Crystal; System; Method; Average S-Co distance in the surface bonds [Å]; Mean Bader charge of the largest adsorbed fragment of a molecule [e]; Δμ per cell vs. the uninhibited surface (positive for positive end outward) [e Å]
bare Co(0001); inhibitor layer of butanethiol (bound by BuSH → C4H9S* + ½ H2), 1.47 nm² cell, 0.7 molecules per nm²; r²SCAN+rVV10; 2.20; -0.40; 0.59